DFT results

formula, symmetry, method, bulk modulus [GPa]
Hg₂SnSiBi₄, I4̄, SevenNet-0 (machine-learned potential), 30
TiZn₂Si, P4/mmm, DFT (PBEsol), 130
TaPtGa, P6₃/mmc, DFT (PBEsol), 220
BaCaCu₂AsP, C2/m, MACE-MPA-0 (machine-learned potential), 57
BaCuSn, Imm2, DFT (PBEsol), 42
SrMgPt₂Al, I4̄m2, SevenNet-0 (machine-learned potential), 86
Ba₃PtAu₂As₃, R32, HSE12, 62
HfMg₅, Cmmm, PET-MAD-S 1.6 (machine-learned potential), 48
MoRhAg, Imm2, DFT (PBEsol), 229
HfTiNbN₃, I4mm, hybrid DFT (HSE06), 294
Cd₄HgS₅, I4̄m2, Stillinger-Weber (force field), 62
Rb₃Ag₂I₅, Immm, SevenNet-l3i5+D3(BJ) (machine-learned potential), 16
Fe3In, Pm-3m, MACE-MPA-0 (machine-learned potential), 149
ReNbB₂, Amm2, PET-OMat-S (machine-learned potential), 278
GeBi₂S₂Te₂, R3m, rVV10, 36
Pd₈Ag, I4/mmm, SevenNet-l3i5 (machine-learned potential), 158